Calculated properties

PBEsol+DMFT predicts that TiFe2Ga in #123 has a maximum dynamically screened moment of a d shell in the paramagnetic state of 0.373 μ_B, a largest unscreened (instantaneous) d-shell local moment of 1.727 μ_B and a mass enhancement m*/m of 1.492. PBEsol+DMFT gives Cr3Sn in #194 a maximum dynamically screened moment of a d shell in the paramagnetic state of 0.347 μ_B, a largest unscreened (instantaneous) d-shell local moment of 1.972 μ_B and a mass enhancement m*/m of 1.377. PBEsol+DMFT gives LaNi2Pb in Pmma a maximum dynamically screened moment of a d shell in the paramagnetic state of 0.099 μ_B, a largest unscreened (instantaneous) d-shell local moment of 1.022 μ_B and a mass enhancement m*/m of 1.307. PBEsol+DMFT predicts that Pd3Cd in #194 has a maximum dynamically screened moment of a d shell in the paramagnetic state of 0.026 μ_B, a largest unscreened (instantaneous) d-shell local moment of 0.531 μ_B and a mass enhancement m*/m of 1.045.